{"compound": "chlorine-terminated Si(110) surface", "system": "reaction PH3(g) + Cl* → PH2* + HCl(g) (exchange with a surface group; the two bonds swap partners) at a surface Si atom, 1.25 nm² cell", "method": "r²SCAN+rVV10", "remark": "not checked against measurements; includes the strain of a crowded layer", "precursor-state adsorption energy before reaction (negative = bound) [eV]": -0.17, "E(separated products) − E(separated reactants) [eV]": 0.52, "reaction energy excluding product desorption (separated reactants to adsorbed products) [eV]": 0.31, "desorption energy E_des (gaseous product) [eV]": 0.21}
{"compound": "hydroxylated (101) face of α-cristobalite (SiO₂) bearing 4.9 Q³ silanols per nm²", "system": "etch step (*O)3ZrF + H2O(g) → (*O)2ZrF(OH)···*OH (H2O adding across the Zr-O back bond; Zr in place of the reacting Si atom), 1.63 nm² cell", "method": "RPBE//r²SCAN+rVV10", "remark": "not checked against measurements", "adsorption energy of the pre-reaction complex (negative if exothermic) [eV]": -0.47, "energy of the product state with respect to the non-interacting reactants [eV]": 0.22, "reaction energy from separated reactants to product at the most favorable site found [eV]": -0.17}
{"compound": "clean Si(001)-2×1, with its top layer of Ge", "system": "reaction Si2H6(g) → Si2H5* + H* (dissociative adsorption) at the two atoms of one dimer (bare Ge and bare Ge), 2.36 nm² cell", "method": "RPBE//r²SCAN+rVV10", "remark": "not checked against measurements", "precursor-state adsorption energy before reaction (negative = bound) [eV]": 0.20, "overall reaction energy, from the separated reactants to the product [eV]": -0.78}
{"compound": "β-Si3N4(0001) with 6.0 OH and 6.0 NH per nm²", "system": "etch step (*N)2(*NH)Si(OH) + H2O(g) → (*N)(*NH)Si(OH)2 + *NH (H2O breaking the Si-N back bond (to *N)), 1.50 nm² cell", "method": "HSE06-D3(BJ)//r²SCAN+rVV10", "remark": "not checked against measurements; the surface is metastable, as it has a lower form", "adsorption energy of the pre-reaction complex (negative if exothermic) [eV]": -0.58, "energy of the product state with respect to the non-interacting reactants [eV]": 0.61, "reaction energy from separated reactants to product at the most favorable site found [eV]": 0.11}